{"formula": "GeBi3SbTe7", "sg": "P3m1", "xc": "rVV10", "effective mass of electrons [m₀]": 0.11}
{"formula": "elpasolite F6FeKRb2", "xc": "GGA-PBEsol", "remark": "doubtful", "effective mass of electrons [m₀]": 8.91}
{"formula": "tetragonal H2LiN", "case": "pressurized to 4 GPa", "xc": "GLLB-SC", "effective mass of electrons [m₀]": 0.60}
{"formula": "MgCaZnO3", "sg": "P3m1", "xc": "GGA-PBE", "effective mass of electrons [m₀]": 0.31}
{"formula": "Li3Na3P2", "sg": "Pmmm, no. 47", "xc": "SCAN", "effective mass of electrons [m₀]": 0.23}
{"formula": "F6Pb2Sr", "sg": "I4/mmm, no. 139", "xc": "r2SCAN+rVV10", "effective mass of electrons [m₀]": 1.60}
{"formula": "Pb4SSe3", "sg": "P-6m2", "xc": "DFT-LDA", "effective mass of electrons [m₀]": 0.24}
{"formula": "GeMgO2", "sg": "Cmc2_1, no. 36", "xc": "rev-vdW-DF2", "effective mass of electrons [m₀]": 0.42}